PdPtNi2GeTi in P4mm by TPSS (remark: doubtful: the average over energy may be far from the value at the Fermi level itself, and can even change the other way) → DOS near E_F (about ±0.4 eV) 0.501 states/eV per atom
IrTiHf2O8 in Cmm2, orthorhombic by PBEsol → DOS near E_F (about ±0.4 eV) 0.392 states/eV per atom, largest local magnetic moment (spin contribution) 0.038 μ_B
Mg5Pt20Zn13Sn2 in I4, close pair by r2SCAN+D3(BJ)-ATM → DOS near E_F (about ±0.4 eV) 0.214 states/eV per atom
Pd3Np in P6_3/mmc, hexagonal by r2SCAN+SOC → DOS near E_F (about ±0.4 eV) 1.576 states/eV per atom, largest local magnetic moment (spin contribution) 3.309 μ_B, max. abs. orbital moment on a single atom 4.125 μ_B [experiment: Pd3Np (Pm-3m): ordered moment 2 μB (for Np, 4.2 K)]
La2YSn in P4/mmm, Pb substituting for Sn, 25% Pb by PBEsol → DOS near E_F (about ±0.4 eV) 1.192 states/eV per atom
GaRu4Nb3 in R-3m, rhombohedral, Pd-for-Ru substitution (next to 3 Ga, 5 Nb and 6 Ru), 25% Pd-doped by r²SCAN → DOS near E_F (about ±0.4 eV) 0.737 states/eV per atom
Mn5Si3 in P6_3/mcm, hexagonal by HSE06 → DOS near E_F (about ±0.4 eV) 0.325 states/eV per atom
Ir6WTa in P-6m2, hexagonal by vdW-DF3-opt2 → DOS near E_F (about ±0.4 eV) 0.468 states/eV per atom
Ca2PtAu in Fm-3m by PBEsol → DOS near E_F (about ±0.4 eV) 0.451 states/eV per atom
Ir2La5O12 in C2/m, monoclinic, neutral vacant O site (site 1 of 4), 38 atoms per supercell by PBEsol (remark: doubtful: the average over energy may be far from the value at the Fermi level itself, and can even change the other way) → DOS near E_F (about ±0.4 eV) 0.404 states/eV per atom
BiAg2Mg2Sb in Imma, orthorhombic by r²SCAN → DOS near E_F (about ±0.4 eV) 0.154 states/eV per atom
RhLaP in I4_1md, tetragonal, Sr-for-La substitution, 1 in every 10 substituted by HISS → DOS near E_F (about ±0.4 eV) 0.384 states/eV per atom
PtYP in P-6m2, hexagonal by LDA → DOS near E_F (about ±0.4 eV) 0.395 states/eV per atom
Ni5Pt3Ge3Si5 in Cm, monoclinic, Co-for-Ni substitution (next to 3 Ge, 3 Ni, 1 Pt and 3 Si), 1 in every 10 substituted by HSE06 → DOS near E_F (about ±0.4 eV) 0.228 states/eV per atom
Sn2NiSrGe in I4mm, tetragonal, neutral vacant Sr site, 25 atoms per supercell by BEEF-vdW → DOS near E_F (about ±0.4 eV) 0.404 states/eV per atom
Ni4Rh in I4/m, tetragonal by PBEsol (remark: doubtful: the average over energy may be far from the value at the Fermi level itself, and can even change the other way) → DOS near E_F (about ±0.4 eV) 1.526 states/eV per atom
Nb5Te4 in I4/m, tetragonal, Mn-for-Nb substitution (7-fold site), 1 in every 15 substituted by SCAN+rVV10 → DOS near E_F (about ±0.4 eV) 0.477 states/eV per atom, spin polarisation near the Fermi level -6.77 %, net spin magnetic moment per cell 3.382 μ_B, largest local magnetic moment (spin contribution) 4.003 μ_B
keithconnite (Pd20Te7), Sn-for-Pd substitution (site 1 of 4), 1 in every 20 substituted by vdW-DF3-opt2 → DOS near E_F (about ±0.4 eV) 0.501 states/eV per atom
Al2Fe in P4/mmm, tetragonal by r²SCAN → DOS near E_F (about ±0.4 eV) 0.369 states/eV per atom, spin polarisation near the Fermi level -9.99 %, largest local magnetic moment (spin contribution) 1.561 μ_B
Au3BaSi in I4mm, tetragonal, Zn-for-Au substitution (9-fold site), 1 in every 15 substituted by optB88-vdW → DOS near E_F (about ±0.4 eV) 0.400 states/eV per atom
ordered Cu3In0.5Ga0.5 in P-6m2, hexagonal, neutral In on the Cu site (site 2 of 2), 24 atoms per supercell by r2SCAN+SOC → DOS near E_F (about ±0.4 eV) 0.287 states/eV per atom
PdPtFe4 in F-43m, cubic, Au-for-Fe substitution, 25% Au-doped by HSE06 → DOS near E_F (about ±0.4 eV) 0.325 states/eV per atom, spin polarisation near the Fermi level -19.44 %, net spin magnetic moment per cell 9.954 μ_B, largest local magnetic moment (spin contribution) 3.304 μ_B
W4Nb5 in I4/mmm, tetragonal by MS0 → DOS near E_F (about ±0.4 eV) 0.772 states/eV per atom
ZnCuAgY3Mg3 in P3, trigonal by HSE03 → DOS near E_F (about ±0.4 eV) 0.733 states/eV per atom
MoVTi6C4 in R3m, rhombohedral, neutral interstitial vanadium, 24 atoms per supercell by PBEsol → DOS near E_F (about ±0.4 eV) 0.665 states/eV per atom
Zr3MgN in Pmmm, orthorhombic by EV93 → DOS near E_F (about ±0.4 eV) 0.619 states/eV per atom
CoAsS in Pmn2_1, orthorhombic, neutral interstitial S, 24 atoms per supercell by HSE06 → DOS near E_F (about ±0.4 eV) 0.135 states/eV per atom, spin polarisation near the Fermi level 77.52 %, net spin magnetic moment per cell 2 μ_B, largest local magnetic moment (spin contribution) 1.061 μ_B
Ba2TiRuO6 in P4/mmm, neutral O interstitial, 30-atom cell by r2SCAN-L → DOS near E_F (about ±0.4 eV) 0.311 states/eV per atom, spin polarisation near the Fermi level -0.38 %, net spin magnetic moment per cell 2.81 μ_B, largest local magnetic moment (spin contribution) 1.115 μ_B
MoWGe2Si2 in Amm2, orthorhombic, Mn-for-W substitution, 1 in every 6 substituted by r²SCAN → DOS near E_F (about ±0.4 eV) 0.196 states/eV per atom, spin polarisation near the Fermi level 10.41 %, net spin magnetic moment per cell 1.462 μ_B, largest local magnetic moment (spin contribution) 2.017 μ_B
ordered Zr0.5Ti0.5Te2 in P2/m, monoclinic, Mo-for-Zr substitution, 1 in every 4 substituted by rVV10 → DOS near E_F (about ±0.4 eV) 0.494 states/eV per atom, spin polarisation near the Fermi level 5.22 %, net spin magnetic moment per cell 2.316 μ_B, largest local magnetic moment (spin contribution) 1.555 μ_B
Ag2LaO4 in I4_1/a, tetragonal by r²SCAN → DOS near E_F (about ±0.4 eV) 0.459 states/eV per atom
Pt3Al in P4/mbm by r²SCAN → DOS near E_F (about ±0.4 eV) 0.514 states/eV per atom